DFT results

RPBE-D3//r2SCAN+rVV10 predicts that InMe3 adsorbed on Ge(100)-(2×1), with one OH and one H on each dimer, and every OH on the same side of the row (coverage 0.78 per nm², intact) (remark: not checked against measurements; at best metastable, as a reacted form is lower in r2SCAN+rVV10) has an adsorption energy (negative if bound) of -0.78 eV.
ωB97M-V/SMD//B3LYP-D4 predicts that the intermediate in the aqueous cleavage of the Si-Br bond of Si(SiH3)3-Br (a cluster model of silicon after a halogen's etch) by HF (3 further explicit waters, etchant at 1 mol/L, associative path; at this point: adduct) has a Si-Br Wiberg bond order (bond to the leaving group) of 0.26, an intrinsic atomic orbital charge on the central Si of 0.43 e, an intrinsic atomic orbital charge on the leaving Br of -0.69 e and a Si-F Wiberg bond order (new bond) of 0.45.
r2SCAN with semicore states predicts that an O atom (bonded to 4 In at 2.17 to 2.26 Å) in amorphous phase of In-Ga-Zn-O with 2:1:1 cation stoichiometry (defect-free, quenched sample 3) (remark: such values missed their lab check; a learned potential made the glass) has a quadrupole coupling C_Q of ¹⁷O of 2.61 MHz.
transition-state theory on optB88-vdW//r2SCAN+rVV10 predicts that the reaction [C6H5N]H* + Hf(NMe2)4 → [C6H5N]Hf(NMe2)3* + HNMe2 (Hf(NMe2)4 = tetrakis(dimethylamido)hafnium) at a full inhibitor layer of aniline (bound by aniline + OH* → C6H6N* + H2O; 4.2 per nm²) on OH-terminated amorphous HfO2 (6.7 OH nm⁻²) (1.19 nm² cell, gas at 10 Pa) (remark: not checked against measurements; a higher saddle may lie on the way; an unconfirmed saddle; one patch of a glass that a learned potential made; with estimated vibrations) has a log10 of the net rate per site in s⁻¹, ignoring competing reactions (150 °C) of -16.2, a log10 of the net rate per site in s⁻¹, ignoring competing reactions (250 °C) of -14.3 and a log10 of the net rate per site in s⁻¹, ignoring competing reactions (350 °C) of -13.0.
DD-r2SCAN gives Y(Si) in alpha-quartz SiO2 (space group P3221, No. 154) (in its lowest form at each charge) (remark: the supercell may bias an open shell's anisotropy; not checked against measurements) a slope of the formation energy with tensile biaxial strain in the (001) plane (charge 0) of -114 meV/%, a slope of the formation energy with tensile strain under uniaxial stress along [100] (charge 0, minimum over orientations) of -93 meV/% and a slope of the formation energy with tensile strain under uniaxial stress along [100] (charge 0, maximum over orientations) of 31 meV/%.
r2SCAN with semicore states gives a Ga atom (bonded to 4 O at 1.82 to 1.87 Å) (the higher in coupling of 2 such) in amorphous InGaZnO4 of low density (4.75 g/cm³) (defect-free, quenched sample 3) (remark: such values missed their lab check; a learned potential made the glass) a quadrupole coupling C_Q of ⁷¹Ga of 10.5 MHz.
HSE06 gives Fe on Si's site in zinc-blende SiGe (space group F-43m) (an ordered alloy, net spin 5 μB at charge -1 and 4 μB at charge -2) (remark: such energies were too low in their lab check) a vertical emission energy if radiative (electron capture at charge -1) of 0.18 eV, a vertical photoionization energy (electron release from charge -2) of 0.25 eV, a vertical emission energy if radiative (hole capture at charge -2) of 0.84 eV and a vertical photoionization energy (hole release from charge -1) of 0.91 eV.
r2SCAN+rVV10 gives initially clean TiN(100) after adsorption of 16.8 Cl atoms per nm² (0.71 nm² cell) (remark: a rebuilt layer, which a real surface needn't reach; from a provisional projection; the slab may be too thin) a mean Cl-Ti ICOHP (added Cl bonded to 1 Ti) of -4.89 eV and a mean Cl-Ti bond order ICOBI (added Cl bonded to 1 Ti) of 1.08.
harmonic transition-state theory on RPBE//rev-vdW-DF2 gives the reaction NH2* + O* → NH* + OH* on Ru(0001) a log10 of the forward rate constant in s⁻¹ (200 °C, per site at unit coverages) of -0.2, a log10 of the forward rate constant in s⁻¹ (300 °C, per site at unit coverages) of 2.2, a log10 of the forward rate constant in s⁻¹ (400 °C, per site at unit coverages) of 3.8 and a log10 of the backward rate constant in s⁻¹ (300 °C, per site at unit coverages) of 2.6.
r2SCAN predicts that Mn impurity at the Σ9 (221)[1-10] symmetric tilt grain boundary in face-centered cubic Cu (one solute atom per 0.77 nm²) (remark: only its sign was checked against measurements) has a Rice-Wang change in the work of separation per solute atom (negative if embrittling) (solute at its most stable site on either fracture surface) of -0.05 eV and a change in the work of separation per area (solute at its most stable site on either fracture surface) of -0.01 J/m².
r2SCAN-D4//ωB97X-D3(BJ) predicts that the gas-phase dissociation CHF=CH → CHF + CH (parent molecule: 2-fluorovinyl radical) (remark: not checked against measurements) has a bond dissociation energy at 0 K of 6.77 eV.
rev-vdW-DF2//r2SCAN+rVV10 gives (dimethylamino)trimethylsilane adsorbed on model of the native oxide film on cobalt, wurtzite CoO(0001) with bridging OH at a surface density of 5.7 nm⁻² (1.40 nm² cell) (remark: not checked against measurements; this method nearly closes the oxide's gap) a molecular adsorption energy (negative if bound) of -0.68 eV.
PBEsol ΔSCF on r2SCAN+rVV10 geometries gives a C atom (in C12H31N4W; bonded to 3 H and N; 0.9 Å above the adsorbate-free surface's top heavy atom) of reacted W(NtBu)2(NMe2)2 (turned into C12H31N4W (with H from the slab, on O)) on amorphous Al2O3 with a surface OH density of 7.2 nm⁻² (coverage 0.45 per nm²) (remark: not checked against measurements; one small patch, and a learned potential made the glass; the surface is metastable, as it has a lower form; other products may be lower) a core-level C 1s binding-energy shift (relative to C bonded to 3 H and N in gaseous W(NtBu)2(NMe2)2) of 0.58 eV.
detailed balance with unit sticking on optB88-vdW//rev-vdW-DF2 predicts that C6H6 adsorbed on Si-terminated hexagonal MoSi2(10-11) (remark: the same calculation in rev-vdW-DF2 missed its lab check on binding energies) has a log10 of the desorption rate constant in s⁻¹ (200 °C) of 9.3, a log10 of the desorption rate constant in s⁻¹ (300 °C) of 10.2 and a log10 of the desorption rate constant in s⁻¹ (400 °C) of 10.8.
PBEsol ΔSCF on HSE06 geometries gives an O atom (bonded to 3 Hf at 2.06 to 2.10 Å; 4.2 Å into the amorphous HfO2 from the interface) in a stack of (110) GaAs capped with HfO2 (remark: atoms' shifts narrowly missed their lab check; one small model of the interface) a core-level O 1s binding-energy shift (relative to the mean line inside the amorphous HfO2) of 0.35 eV, an initial-state part of the O 1s shift (relative to the mean line inside the amorphous HfO2) of 0.32 eV and a final-state (screening) part of the O 1s shift (relative to the mean line inside the amorphous HfO2) of 0.03 eV.
r2SCAN+rVV10 predicts that atomic O adsorbed on hydroxylated β-Ga2O3(010), with 5.8 terminal OH and 5.8 bridging OH per nm² (coverage 0.73 per nm²) (remark: at best metastable, as a reacted form is lower in r2SCAN+rVV10; a bond of the surface opens) has a net Bader charge on the adsorbate of -0.78 e, a vacuum level shift on adsorption of 0.15 eV and a magnitude of the adsorbate's Hirshfeld spin moment of 0.00 μB.
HSE06 on r2SCAN geometries gives a Zn atom (neighbours O at 1.88, 1.90 and 1.92 Å; nearest metal Zn at 3.00 Å; 2.13 Å from the defect) at an O vacancy (charge +1; the missing O was bonded to 1 In, 1 Ga and 1 Zn; nearest metals Ga at 1.8 Å, Zn at 2.1 Å, In at 2.4 Å, Zn at 3.3 Å and Zn at 3.8 Å) in amorphous phase of In-Ga-Zn-O with 5:1:6 cation stoichiometry (remark: a learned potential made the glass; it may ionize in a larger cell; this form is never the stable one in HSE06) a net s spin on the atom (in its PAW sphere) of 0.005 electrons, a net p spin on the atom (in its PAW sphere) of 0.011 electrons and a net d spin on the atom (in its PAW sphere) of 0.008 electrons.
r2SCAN+rVV10 gives wz-GaN:Ca,Hf with 4.17% Ca and 4.17% Hf as percentages of all cation sites (stress-free, one quasi-random Ga44Ca2Hf2N48 cell, uniform polarization reversal through the layered hexagonal structure) (remark: not checked against measurements) a switching barrier of 411.9 meV per formula unit, an energy of the reversed state relative to the start, with the dopants left in place of 3.7 meV per formula unit and a spontaneous polarization (half the charge switched along c) of 129.4 μC/cm².
r2SCAN predicts that a Si DB with three O nearest neighbours near the Si(001)/SiO2 interface (model #3) (3.6 Å into the amorphous SiO2 from interface 2, total charge +1, reaction: Si-H + H on an anion → bare Si + H2) (remark: one path at one site in one model; only H's modes are counted; the same calculation in HSE06 missed its lab check) has a zero-point correction to the forward barrier (with hydrogen) of -0.149 eV, a zero-point correction to the forward barrier (with deuterium) of -0.106 eV, a zero-point correction to the reverse barrier (with hydrogen) of 0.009 eV, a zero-point correction to the reverse barrier (with deuterium) of 0.007 eV, a zero-point correction to the reaction energy (with hydrogen) of -0.159 eV and a zero-point correction to the reaction energy (with deuterium) of -0.112 eV.
CCSD(T)//ωB97X-D3(BJ) gives the gas-phase dissociation AlCl(NH2)2 → AlCl(NH2) + NH2 (remark: not checked against measurements) a bond dissociation energy at 0 K of 4.60 eV.
r2SCAN gives an O atom (neighbours Ga at 1.80 Å (which has 3 O), Zn at 1.94 Å (4 O), In at 2.17 Å (6 O); 2.84 Å from the defect) at an O vacancy (charge +1; the missing O was bonded to 3 Ga; nearest metals Ga at 1.8 Å, Ga at 1.8 Å, Ga at 2.4 Å, Ga at 3.3 Å and Zn at 3.4 Å) in amorphous In-Ga-Zn oxide (In:Ga:Zn = 1:2:1) (remark: not checked against measurements; a learned potential made the glass; this form is never the stable one in HSE06) an isotropic ¹⁷O hyperfine coupling of -40.4 MHz, a principal ¹⁷O hyperfine value (smallest in size) of -26.4 MHz, a principal ¹⁷O hyperfine value (middle in size) of -26.8 MHz and a principal ¹⁷O hyperfine value (largest in size) of -68.0 MHz.
PBEsol predicts that vacancies created by randomly removing Rh atoms in orthorhombic Rh2Si (space group Pnma, No. 62) (6.2 per 100 lattice sites, or 9% of the Rh sites) (remark: the perfect host distorts too) has a density of states at the Fermi level of 0.64 states/(eV atom).
harmonic transition-state theory on optB88-vdW//rev-vdW-DF2 gives the step from cyclo[CH(O)CHCH2CHCHCH]* and O* (initial state) to cyclo[CCH(O)CHCHCHCH2]* and OH* (final state) on the Rh(211) facet (remark: the same calculation in rev-vdW-DF2 missed its lab check on barriers) a log10 of the forward rate constant in s⁻¹ (200 °C, per site at unit coverages) of 2.6, a log10 of the forward rate constant in s⁻¹ (300 °C, per site at unit coverages) of 4.5, a log10 of the forward rate constant in s⁻¹ (400 °C, per site at unit coverages) of 5.7 and a log10 of the backward rate constant in s⁻¹ (300 °C, per site at unit coverages) of 1.7.
rev-vdW-DF2 gives the reaction MoH2Cp2* → MoHCp2* + H* on Mo(110) precovered with 1.7 (Cp) per nm² (1.75 nm² cell) (remark: this method missed its lab check on clean surfaces' barriers) an activation barrier from the adsorbed reactant of 0.37 eV and an energy of the transition state relative to the gas-phase reactant of -3.78 eV.